{"formula": "monoclinic ordered Hf₀.₇₅Zr₀.₂₅Se₂", "sg": "P2/m, no. 10", "case": "+1.5% biaxial strain in the (100) plane, other dimensions held", "xc": "HSE06@PBE", "computed energy band gap [eV]": 1.04}